Formula  Space group  Case  Theory  Surface energy σ [J/m²]
Mg2CdZnSe4  I-42m  (114) surface  r2SCAN+rVV10  0.76
MgCd$_2$TeSe$_2$(100) surface  #36  -  r2SCAN+rVV10  0.42
alpha-MoSi$_2$(001) surface  #139  -  r2SCAN meta-GGA  2.46
ThNiAl(20-21) surface  #189  spin polarization neglected  r2SCAN meta-GGA  1.52